Calculated properties

BSiPN4 [R3, no. 146] was studied in MACE-MPA-0 (machine-learned potential), where its Voigt–Reuss–Hill shear modulus equals 63.39 GPa, its modulus of elasticity (Hill average) equals 167.8 GPa, its single-crystal elastic constant C11 equals 327.5 GPa, its single-crystal elastic constant C12 equals 114.5 GPa, its single-crystal elastic constant C13 equals 72.46 GPa and its single-crystal elastic constant C33 equals 268.9 GPa.

Within MACE-MPA-0 (machine-learned potential), ordered Zn2SnTe0.5Se2.5 [C2/m, no. 12] is found to have a Voigt–Reuss–Hill shear modulus of 15.40 GPa, a modulus of elasticity (Hill average) of 40.48 GPa, a ν (Hill average) of 0.314, a longitudinal sound velocity v_l (polycrystalline) of 3.034 km/s, a v_t (polycrystal) of 1.580 km/s and a Debye temperature Θ_D from the average sound velocity of 185.3 K.

BiInO2S [P4mm, no. 99] was studied in BEEF-vdW, where its Voigt–Reuss–Hill shear modulus equals 20.72 GPa, its modulus of elasticity (Hill average) equals 57.16 GPa, its single-crystal elastic constant C11 equals 134.5 GPa, its single-crystal elastic constant C12 equals 76.22 GPa and its single-crystal elastic constant C13 equals 45.08 GPa.

Within PBEsol, AgSi2P3 [Imm2, no. 44] is found to have a Voigt–Reuss–Hill shear modulus of 41.11 GPa, a modulus of elasticity (Hill average) of 107.8 GPa, a ν (Hill average) of 0.311, a longitudinal sound velocity v_l (polycrystalline) of 6.341 km/s, a v_t (polycrystal) of 3.323 km/s and a Debye temperature Θ_D from the average sound velocity of 413.9 K.

Cu2MnSiSe2Te2 [Fmm2, no. 42] was studied in PBEsol, where its Voigt–Reuss–Hill shear modulus equals 21.81 GPa, its modulus of elasticity (Hill average) equals 58.62 GPa, its largest local magnetic moment (spin contribution) equals 4.127 Bohr magnetons, its ν (Hill average) equals 0.344, its longitudinal sound velocity v_l (polycrystalline) equals 4.079 km/s and its v_t (polycrystal) equals 1.989 km/s.

Within PET-OMat-S (machine-learned potential), CuAu-ordered CuInS2 [P-4m2] is found to have a Voigt–Reuss–Hill shear modulus of 25.36 GPa, a modulus of elasticity (Hill average) of 67.35 GPa, a single-crystal elastic constant C11 of 111.5 GPa, a single-crystal elastic constant C12 of 32.30 GPa, a single-crystal elastic constant C13 of 54.27 GPa and a single-crystal elastic constant C33 of 83.12 GPa.

Within PET-MAD-S 1.6 (machine-learned potential), TiRu2Al3 [Pm, no. 6] is found to have a Voigt–Reuss–Hill shear modulus of 81.24 GPa, a modulus of elasticity (Hill average) of 204.0 GPa, a ν (Hill average) of 0.255, a longitudinal sound velocity v_l (polycrystalline) of 6.293 km/s, a v_t (polycrystal) of 3.607 km/s and a Debye temperature Θ_D from the average sound velocity of 487.4 K.

ordered Ca2AsCl0.5Br0.5 [P2/m, no. 10] was studied in SevenNet-l3i5 (machine-learned potential), where its Voigt–Reuss–Hill shear modulus equals 14.87 GPa, its modulus of elasticity (Hill average) equals 39.36 GPa, its ν (Hill average) equals 0.324, its longitudinal sound velocity v_l (polycrystalline) equals 4.233 km/s, its v_t (polycrystal) equals 2.160 km/s and its Debye temperature Θ_D from the average sound velocity equals 238.1 K.

Sr3SSe2 [P-3m1, no. 164] was studied in PET-MAD-S 1.6 (machine-learned potential), where its Voigt–Reuss–Hill shear modulus equals 31.55 GPa, its modulus of elasticity (Hill average) equals 77.40 GPa, its single-crystal elastic constant C11 equals 87.13 GPa, its single-crystal elastic constant C12 equals 24.10 GPa, its single-crystal elastic constant C13 equals 30.71 GPa and its single-crystal elastic constant C33 equals 79.69 GPa.

ordered Cd0.75Hg0.25S0.5Se0.5 [P3m1, no. 156] was studied in PET-OMat-S (machine-learned potential), where its Voigt–Reuss–Hill shear modulus equals 16.04 GPa, its modulus of elasticity (Hill average) equals 43.22 GPa, its single-crystal elastic constant C11 equals 69.16 GPa, its single-crystal elastic constant C12 equals 39.15 GPa, its single-crystal elastic constant C13 equals 32.22 GPa and its single-crystal elastic constant C33 equals 79.29 GPa.

ordered Ta5Mo0.5W0.5 [P-1, no. 2] was studied in EAM (force field), where its Voigt–Reuss–Hill shear modulus equals 75.35 GPa, its modulus of elasticity (Hill average) equals 201.3 GPa, its max. Γ phonon freq. (computed cell) equals 192.1 cm-1, its E_mix (ref. Ta5Mo and Ta5W, both C2/m) equals -0.164 meV/atom, its ν (Hill average) equals 0.336 and its longitudinal sound velocity v_l (polycrystalline) equals 4.301 km/s.

LiYTe2 [P-3m1, no. 164] was studied in MACE-MPA-0 (machine-learned potential), where its Voigt–Reuss–Hill shear modulus equals 13.93 GPa, its modulus of elasticity (Hill average) equals 35.29 GPa, its single-crystal elastic constant C11 equals 62.09 GPa, its single-crystal elastic constant C12 equals 17.76 GPa, its single-crystal elastic constant C13 equals 6.59 GPa and its single-crystal elastic constant C33 equals 46.20 GPa.